Simulation summary

Task: estimate the rev-vdW-DF2 result for tetragonal TbNaSe₂ in No. 141.
Answer: cell volume per atom 25.0 A^3/atom

Q: What does the study of a defect (r2SCAN, along one configuration coordinate) give for Ag_{Mg} in tetragonal Sn₂BeMgP₄ in No. 82?
A: The full width at half height of the defect luminescence band at 300 K is 0.21 eV and the HR factor of the defect is 4.1.

Task: estimate the r²SCAN result for Ca3SbN in Pm-3m.
Answer: ρ 3.74 g/cm3, decomposition energy (negative if stable) -130 meV atom⁻¹ and energy of cohesion 4.02 eV per atom

Task: estimate the r2SCAN+rVV10, against HSE06's band edges result for Asᵢ in orthorhombic HgBiCsSe₃ in No. 63.
Answer: position of the defect's donor level below E_CBM 0.71 eV, acceptor ionization energy ΔE_A from the valence band edge 1.00 eV and deepest defect level measured from the nearest band edge 0.71 eV

Q: What does r²SCAN give for tetragonal Ni₄ZrP₂ in No. 136 (face: (1 0 1))?
A: The (101) surface energy (lowest-energy termination) is 1.97 J/m2 and the work function Φ of the (101) surface (lowest-energy termination) is 4.61 eV.

Q: What does r²SCAN give for the (101) surface plane of monoclinic ordered AgAlTe₀.₅S₁.₅ in No. 5?
A: The surface energy is 0.49 J/m2.

Q: What does r²SCAN give for orthorhombic Ta₂ZrN₄ in No. 63?
A: The heat of formation is -1.44 eV per atom.

Measurements on FeSi (phase not stated) find a saturation moment per atom of 0.1 μB (5 K, disordered alloy, per Fe atom, magnetisation measurements).
Q: What does r²SCAN give for epsilon-FeSi (remark: the magnetic order is undecided)?
A: The max. atomic moment is 1.50 Bohr magnetons, the μ_0M_s is 0.00 T, the magnitude of the spin polarisation P at the Fermi energy is 0.00 % and the energy change from FM to the most stable non-FM ordering is -2 meV per magnetic atom.

Q: What does HSE06 give for triclinic ordered BaGa₀.₀₆₂₅Al₁.₉₃₇₅O₄ in No. 1?
A: The calculated band gap including spin-orbit coupling is 5.74 eV.

Q: What does r2SCAN, against HSE06's band edges give for Ca on Ga's site in Sc3Ga5O12 in Ia-3d?
A: The acceptor ionization energy ΔE_A from the valence band edge is 1.14 eV and the deepest defect level measured from the nearest band edge is 1.14 eV.

Task: estimate the r²SCAN result for the (010) surface of Sr2La2O5 in Cmce (on: cation) (remark: with the NH3 split).
Answer: energy change upon NH₃ adsorption on a metal or metalloid ion -1.09 eV

Q: What does r²SCAN give for the (131) surface plane of monoclinic Ta₂TiC₂ in No. 15?
A: The WF is 3.94 eV.